HSE06 hybrid DFT predicts that Bi2GeSe4 [Cm] has a calculated energy band gap of 0.94 eV.